Formula, Space group, Case, Method, Remark, Result
Li2HgGeS3Se, P1, P1 order with 50% unlike pairs, revM06, doubtful: it includes the strain energy of another functional's geometry, ΔE vs. Cm order 7.838 meV per atom
triclinic Zn3CdGa2N2O4, P1, uniaxial strain ∥ [100]: -1.5%, DFT (PBEsol), -, "directional harmonic mean hole mass ⟨1/m_h*⟩⁻¹ 0.411 m_0; E(ε) − E(0) 1.751 meV per atom; σ (uniaxial, tension positive) -2.879 GPa"